Computed values

At the DFT-PBEsol level, the Ca-Pd-Au compound CaPdAu4 (space group Amm2) shows a mean density of states in a window of roughly ±0.4 eV centred on EF of 0.283 states/eV per atom and a max. Γ phonon freq. (computed cell) of 209.8 cm-1.

According to optB86b-vdW, the Rh-Ni-Mg compound RhNiMg2 (space group P4/mmm) has a mean density of states in a window of roughly ±0.4 eV centred on EF of 0.509 states/eV per atom.

At the DFT-r2SCAN level, delta-TiN shows a mean density of states in a window of roughly ±0.4 eV centred on EF of 0.415 states/eV per atom, a Hill-averaged shear modulus GH of 203.7 GPa, an isotropic Young's modulus in the Voigt–Reuss–Hill (VRH) scheme of 496.9 GPa, a c11 of 633.8 GPa, a c12 of 126.5 GPa and a c44 of 175.8 GPa. As measured, TiN (Fm-3m) has a shear modulus of 210 GPa (polycrystal, 298 K), a Young's modulus of 343 GPa, a C11 of 625 GPa (cubic), a C12 of 165 GPa (cubic) and a C44 of 163 GPa (cubic).

According to r2SCAN+D3(BJ), Ta2Sn2S7Se (space group P3m1) (+1.5% uniaxial strain parallel to [11-20]) has a mean density of states in a window of roughly ±0.4 eV centred on EF of 0.310 states/eV per atom, an E_strain of 2.046 meV per atom and a uniaxial stress (+ tensile, − compressive) of 1.993 GPa.

At the LDA (VWN) level, the Cd-Mn-Sn compound CdMnSn (space group P4/nmm) (remark: not the ground state) shows a mean density of states in a window of roughly ±0.4 eV centred on EF of 0.768 states/eV per atom and a largest local magnetic moment (spin contribution) of 3.352 μB.

According to HISS, Sr3NbSn2O9 (space group P-3m1) (on the lattice of Ba3NbSn2O9) has a mean density of states in a window of roughly ±0.4 eV centred on EF of 0.189 states/eV per atom.

According to DFT (LDA), Si2CGe (space group P3m1) has a mean density of states in a window of roughly ±0.4 eV centred on EF of 0.182 states/eV per atom.

According to DFT-PBEsol, Ge11C5 (space group P3m1) has a mean density of states in a window of roughly ±0.4 eV centred on EF of 0.189 states/eV per atom.

According to DFT (LDA), hafnium niobium molybdenum nitride (HfNb3Mo2N6) (space group P3m1) has a mean density of states in a window of roughly ±0.4 eV centred on EF of 0.395 states/eV per atom.

According to DFT-r2SCAN, the Pd-In-Al compound Pd2InAl2 (space group C2/m) has a mean density of states in a window of roughly ±0.4 eV centred on EF of 0.254 states/eV per atom and a max. Γ phonon freq. (computed cell) of 328.9 cm-1.

According to HSE06+D3(BJ), TaNbPt2S6Se2 (space group Cm) ((001) biaxial strain, ε = -1.5%) has a mean density of states in a window of roughly ±0.4 eV centred on EF of 0.230 states/eV per atom, an E_strain of 3.694 meV per atom and a mean in-plane stress σ∥ (positive = tensile) of -2.204 GPa.

At the DFT-PBEsol level, Ga4In2N2Sb3As (space group P1) shows a mean density of states in a window of roughly ±0.4 eV centred on EF of 0.085 states/eV per atom, a Hill-averaged shear modulus GH of 34.90 GPa, an isotropic Young's modulus in the Voigt–Reuss–Hill (VRH) scheme of 89.95 GPa, a max. Γ phonon freq. (computed cell) of 590.8 cm-1, an enthalpy of mixing ΔH_mix from the Imm2 end members Ga2InNSb2 and Ga2InNAs2 of 11.97 meV per atom and a νH of 0.289.

At the DFT-r2SCAN level, Ag4InSn (space group Amm2) shows a mean density of states in a window of roughly ±0.4 eV centred on EF of 0.241 states/eV per atom, a max. Γ phonon freq. (computed cell) of 146.2 cm-1 and an enthalpy of mixing ΔH_mix from the Cmcm end members Ag2In and Ag2Sn of -7.175 meV per atom.

According to DFT (LDA), calcium yttrium scandium selenide (Ca4YScSe6) (space group C2/m) has a mean density of states in a window of roughly ±0.4 eV centred on EF of 0.389 states/eV per atom.

According to DFT-r2SCAN, Ta2NbV3AsP5 (space group Cm) has a mean density of states in a window of roughly ±0.4 eV centred on EF of 0.328 states/eV per atom and an enthalpy of mixing ΔH_mix from the Cm end members Ta2Nb4AsP5 and Ta2V4AsP5 of 4.571 meV per atom.

At the r2SCAN+D3(BJ) level, zirconium selenide (ZrSe) (space group P4/nmm) shows a mean density of states in a window of roughly ±0.4 eV centred on EF of 0.555 states/eV per atom and a max. Γ phonon freq. (computed cell) of 241.3 cm-1.

At the DFT-HSE06 level, Y5Sc3O4 (space group C2) shows a mean density of states in a window of roughly ±0.4 eV centred on EF of 0.414 states/eV per atom and an enthalpy of mixing ΔH_mix from the I41/amd end members Sc2O and Y2O of 46.74 meV per atom.

According to DFT-HSE06, AuSn (space group I4/mmm) has a mean density of states in a window of roughly ±0.4 eV centred on EF of 0.414 states/eV per atom.

At the TM level, the Ta-Nb-Ru-Pt compound Ta2NbRu6Pt3 (space group C2/m) shows a mean density of states in a window of roughly ±0.4 eV centred on EF of 0.713 states/eV per atom.

According to DFT-r2SCAN, titanium rhodium germanide (TiRh2Ge2) (space group Fmmm) has a mean density of states in a window of roughly ±0.4 eV centred on EF of 0.620 states/eV per atom and a max. Γ phonon freq. (computed cell) of 342.4 cm-1.

According to r2SCAN+SOC, titanium niobium molybdenum carbide (Ti4NbMo3C4) (space group R3m) has a mean density of states in a window of roughly ±0.4 eV centred on EF of 0.751 states/eV per atom.

According to DFT-r2SCAN, the Zr-Ag-In compound Zr4AgIn (space group P2/m) has a mean density of states in a window of roughly ±0.4 eV centred on EF of 0.850 states/eV per atom.

According to optB88-vdW, CoCu5 (space group C2/m) has a mean density of states in a window of roughly ±0.4 eV centred on EF of 0.719 states/eV per atom, a DOS spin polarization near EF of -51.77 % and a largest local magnetic moment (spin contribution) of 1.337 μB.

At the vdW-DF3-opt2 level, cobalt rhodium arsenide (CoRhAs2) (space group Pmn21) shows a mean density of states in a window of roughly ±0.4 eV centred on EF of 0.564 states/eV per atom.

According to DFT-r2SCAN, paramontroseite VO2 ((010) biaxial strain, ε = +2.4%) has a mean density of states in a window of roughly ±0.4 eV centred on EF of 0.422 states/eV per atom, a DOS spin polarization near EF of 99.96 %, a largest local magnetic moment (spin contribution) of 0.939 μB, an E_strain of 7.008 meV per atom and a mean in-plane stress σ∥ (positive = tensile) of 4.473 GPa.

At the DFT-HSE06 level, Co2PtNiAlSi (space group I212121) ((100) biaxial strain, ε = -0.5%) shows a mean density of states in a window of roughly ±0.4 eV centred on EF of 0.493 states/eV per atom, an E_strain of 0.608 meV per atom and a mean in-plane stress σ∥ (positive = tensile) of -1.493 GPa.

According to rev-vdW-DF2, InGa3As2N2 (space group Pm) has a mean density of states in a window of roughly ±0.4 eV centred on EF of 0.104 states/eV per atom.

According to HISS+SOC, indium tantalum boride (InTa3B8) (space group P6/mmm) has a mean density of states in a window of roughly ±0.4 eV centred on EF of 0.225 states/eV per atom.

According to r2SCAN+rVV10, the Sr-Ni-Au-Zn compound Sr2Ni3AuZn4 (space group Amm2) has a mean density of states in a window of roughly ±0.4 eV centred on EF of 0.500 states/eV per atom.

At the DFT-PBEsol level, the Sc-Mn-Co compound ScMnCo4 (space group F-43m) shows a mean density of states in a window of roughly ±0.4 eV centred on EF of 1.084 states/eV per atom, a DOS spin polarization near EF of -47.69 %, a Hill-averaged shear modulus GH of 59.21 GPa, an isotropic Young's modulus in the Voigt–Reuss–Hill (VRH) scheme of 158.8 GPa, a c11 of 218.7 GPa and a c12 of 139.6 GPa.

At the HSE12 level, the Nb-V compound Nb3V2 (space group Fmmm) (remark: doubtful: it relaxed to a cell whose proportions differ from the given one's by over 8%) shows a mean density of states in a window of roughly ±0.4 eV centred on EF of 0.964 states/eV per atom.

According to DFT-PBEsol, Sc6Sn2SiTe3 (space group C2/m) has a mean density of states in a window of roughly ±0.4 eV centred on EF of 0.345 states/eV per atom.